Calculated properties

## wurtz-stannite Cu2CdSiS4, interstitial zinc atom
r2SCAN, against HSE06's band edges results
donor CTL below the CB minimum: 0.72 eV
energy separation between the deepest defect level and the nearest band edge: 0.72 eV

## zinc gallium aluminum oxide ZnGaAlO4 in Imma, zinc-site silver
r2SCAN, against HSE06's band edges results
donor CTL below the CB minimum: 3.83 eV
defect acceptor level above the valence band edge: 2.47 eV
energy separation between the deepest defect level and the nearest band edge: 2.47 eV

## ordered In0.25Ga0.75N in Cm, gallium-site chromium
r2SCAN, against HSE06's band edges results
donor CTL below the CB minimum: 0.18 eV
energy separation between the deepest defect level and the nearest band edge: 0.25 eV

## luzonite-type In3GaAs4 in P-43m, interstitial Zn
a hydrogen-like model (on r2SCAN+rVV10's band mass) results
remark: a hydrogen-like estimate
donor CTL below the CB minimum: 0.00 eV
energy separation between the deepest defect level and the nearest band edge: 0.01 eV

## zinc gallium oxide Zn2Ga2O5 in R3m, interstitial cobalt atom
a hydrogen-like model (on r2SCAN's band mass) results
remark: a hydrogen-like estimate
donor CTL below the CB minimum: 0.02 eV

## strontium calcium magnesium phosphide SrCaMgP2 in Cmc21, interstitial aluminum atom
r2SCAN+rVV10, against HSE06's band edges results
donor CTL below the CB minimum: 0.48 eV
energy separation between the deepest defect level and the nearest band edge: 0.53 eV

## ordered CdSe0.75S0.25 in Pmn21, interstitial oxygen atom
r2SCAN, against HSE06's band edges results
donor CTL below the CB minimum: 1.36 eV
energy separation between the deepest defect level and the nearest band edge: 0.32 eV

## indium aluminum phosphide InAl2P3 in Cc, interstitial fluorine atom
r2SCAN, against HSE06's band edges results
donor CTL below the CB minimum: 1.82 eV
defect acceptor level above the valence band edge: 0.50 eV
energy separation between the deepest defect level and the nearest band edge: 0.50 eV

## ZnBeSi2N4 in I-4, interstitial selenium atom
r2SCAN, against HSE06's band edges results
donor CTL below the CB minimum: 2.24 eV
defect acceptor level above the valence band edge: 4.73 eV
energy separation between the deepest defect level and the nearest band edge: 2.31 eV

## lutetium bismuth oxide LuBi3O6 in R-3, interstitial hydrogen atom
r2SCAN, against HSE06's band edges results
donor CTL below the CB minimum: 0.94 eV
energy separation between the deepest defect level and the nearest band edge: 0.94 eV
defect acceptor level above the valence band edge: 2.51 eV
E_f(H_i⁺, EF = E_VBM): -1.51 eV

## SiSe2 (silicon diselenide) in Ibam, silicon-site vanadium
r2SCAN+rVV10, against HSE06's band edges results
donor CTL below the CB minimum: 2.40 eV
defect acceptor level above the valence band edge: 1.74 eV
energy separation between the deepest defect level and the nearest band edge: 0.88 eV

## yttrium aluminum nitride YAl7N8 in Cm, nitrogen-site carbon
r2SCAN, against HSE06's band edges results
donor CTL below the CB minimum: 3.01 eV
defect acceptor level above the valence band edge: 2.60 eV
energy separation between the deepest defect level and the nearest band edge: 1.92 eV
defect luminescence band maximum: 1.84 eV
classical carrier capture barrier ΔEb: 1.11 eV

## Bi4GeSe7 in P-3m1, interstitial copper atom
a hydrogen-like model (on r2SCAN+rVV10's band mass) results
remark: a hydrogen-like estimate
donor CTL below the CB minimum: 0.00 eV
energy separation between the deepest defect level and the nearest band edge: 0.00 eV

## Cs2Se in Pnma, interstitial H
r2SCAN+rVV10, against HSE06's band edges results
donor CTL below the CB minimum: 1.19 eV
defect acceptor level above the valence band edge: 1.72 eV
energy separation between the deepest defect level and the nearest band edge: 1.19 eV
E_f(H_i⁺, EF = E_VBM): 0.01 eV

## indium tin telluride In2SnTe in I-42d, indium-site titanium
r2SCAN+rVV10, against HSE06's band edges results
donor CTL below the CB minimum: 0.11 eV
energy separation between the deepest defect level and the nearest band edge: 0.11 eV

## Ge3Si in P-4m2, interstitial Mg
a hydrogen-like model (on r2SCAN's band mass) results
remark: a hydrogen-like estimate
donor CTL below the CB minimum: 0.01 eV
energy separation between the deepest defect level and the nearest band edge: 0.03 eV

## Ag3SbS4 in Pmn21, interstitial Mg
r2SCAN, against HSE06's band edges results
donor CTL below the CB minimum: 0.36 eV
energy separation between the deepest defect level and the nearest band edge: 0.44 eV

## hexagonal cadmium telluride in P63mc, interstitial silicon atom
r2SCAN, against HSE06's band edges results
donor CTL below the CB minimum: 0.43 eV
defect acceptor level above the valence band edge: 1.47 eV
energy separation between the deepest defect level and the nearest band edge: 0.43 eV

## indium molybdenum oxide In6MoO12 in R-3, indium-site lithium
r2SCAN, against HSE06's band edges results
donor CTL below the CB minimum: 2.08 eV
defect acceptor level above the valence band edge: 1.59 eV
energy separation between the deepest defect level and the nearest band edge: 1.59 eV

## thoreaulite (SnTa2O6), interstitial lithium atom
r2SCAN, against HSE06's band edges results
donor CTL below the CB minimum: 0.25 eV
energy separation between the deepest defect level and the nearest band edge: 0.25 eV

## barium calcium oxide Ba2CaO3 in P-3m1, interstitial chlorine atom
r2SCAN, against HSE06's band edges results
donor CTL below the CB minimum: 1.61 eV
defect acceptor level above the valence band edge: 2.05 eV
energy separation between the deepest defect level and the nearest band edge: 1.61 eV

## strontium gallium oxide Sr3Ga4O9 in P-1, interstitial nitrogen atom
r2SCAN, against HSE06's band edges results
donor CTL below the CB minimum: 2.42 eV
defect acceptor level above the valence band edge: 3.15 eV
energy separation between the deepest defect level and the nearest band edge: 2.21 eV

## NiSi64 in R-3m, In on Ni's site
a hydrogen-like model (on r2SCAN's band mass) results
remark: a hydrogen-like estimate
donor CTL below the CB minimum: 0.05 eV
energy separation between the deepest defect level and the nearest band edge: 0.05 eV

## 24R-silicon carbide, silicon-site cobalt
r2SCAN, against HSE06's band edges results
donor CTL below the CB minimum: 1.24 eV
defect acceptor level above the valence band edge: 1.81 eV
energy separation between the deepest defect level and the nearest band edge: 1.24 eV
classical carrier capture barrier ΔEb: 1.07 eV

## Sn3WO6 in C2/c, interstitial Br
r2SCAN+rVV10, against HSE06's band edges results
donor CTL below the CB minimum: 1.20 eV
defect acceptor level above the valence band edge: 1.45 eV
energy separation between the deepest defect level and the nearest band edge: 1.20 eV

## Ag2Al2Se3S in C2, sulfur-site antimony
r2SCAN, against HSE06's band edges results
donor CTL below the CB minimum: 1.90 eV
defect acceptor level above the valence band edge: 1.62 eV
energy separation between the deepest defect level and the nearest band edge: 0.88 eV

## calcium-ferrite-type CaGa2O4 in Pnma, Co on Ga's site
r2SCAN, against HSE06's band edges results
donor CTL below the CB minimum: 3.44 eV
defect acceptor level above the valence band edge: 3.40 eV
energy separation between the deepest defect level and the nearest band edge: 1.68 eV

## calcium niobium oxide CaNbO4 in P-1, niobium-site titanium
r2SCAN, against HSE06's band edges results
donor CTL below the CB minimum: 4.41 eV

## magnesium mercury zinc sulfide MgHgZn2S4 in I-42m, interstitial lithium atom
r2SCAN, against HSE06's band edges results
donor CTL below the CB minimum: 0.05 eV
energy separation between the deepest defect level and the nearest band edge: 0.05 eV

## magnesium phosphide MgP2 in Pna21, phosphorus-site tantalum
r2SCAN, against HSE06's band edges results
donor CTL below the CB minimum: 1.79 eV
defect acceptor level above the valence band edge: 1.44 eV
energy separation between the deepest defect level and the nearest band edge: 0.61 eV
defect luminescence band maximum: 1.12 eV
classical carrier capture barrier ΔEb: 1.04 eV

## antifluorite lithium selenide, interstitial hydrogen atom
r2SCAN, against HSE06's band edges results
donor CTL below the CB minimum: 1.77 eV
defect acceptor level above the valence band edge: 2.04 eV
energy separation between the deepest defect level and the nearest band edge: 1.77 eV
E_f(H_i⁺, EF = E_VBM): 0.50 eV

## YAB (YAl3(BO3)4) in R32, O vacancy
r2SCAN, against HSE06's band edges results
donor CTL below the CB minimum: 3.35 eV
energy separation between the deepest defect level and the nearest band edge: 3.35 eV